crystal; symmetry; system; functional; remark; result
C5GeSi5Sn; P2; neutral V_Si (site 2 of 3), 24-atom host supercell, chemical potentials taken from the elemental phases; HSE; doubtful: it includes the strain energy of another functional's geometry; formation energy 2.5 eV
Co2Fe5MnNi2; P4mm; -; GGA-PBEsol; doubtful; "lattice parameter a 2.448 Å; lattice constant c 17.53 Å"
BiGe2Sb3Te8; Cm; -; rev-vdW-DF2; -; formation enthalpy -0.1 eV per atom
Hf2N7Ti3Zr2; R3m; -; PBEsol+DMFT; -; "largest screened d-shell local moment in the paramagnetic phase 0.099 Bohr magnetons; highest instantaneous on-site magnetic moment of the d electrons 1.432 Bohr magnetons"
HfPt2S3Se3; P3m1; neutral V_Se (site 1 of 3), 36-atom host supercell, chemical potentials taken from the elemental phases; HSE06+D3(BJ); doubtful: it includes the strain energy of another functional's geometry; formation energy 2.7 eV
CuF6KNaRb; F-43m; -; r²SCAN; -; CBM effective mass 2.25 m₀
WPd12In3; P4/mmm; -; HSE; -; density of states within about 0.4 eV of the Fermi energy 0.296 states/eV per atom
La4P2SbSe; P2/m; neutral Se_P (site 1 of 2), 32-atom host supercell, chemical potentials taken from the elemental phases; GGA-PBEsol; -; formation energy -1.0 eV
CdSb4Sn2Sr2Zn; Cm; -; HSE; -; density of states within about 0.4 eV of the Fermi energy 0.103 states/eV per atom
MnPt6Zn5 (010) surface; Cmmm; 12.0 Å slab; GGA-PBEsol; not the ground state; electron work function 4.8 eV
YAuAl; Pnma; -; r2SCAN+rVV10; doubtful: it includes the strain energy of another functional's geometry; formation enthalpy -0.9 eV per atom
GaAl2PAs2; Immm; (001) surface, 17.0 Å film; HSE; doubtful: it includes the strain energy of another functional's geometry; surface energy per unit area 0.6 J/m²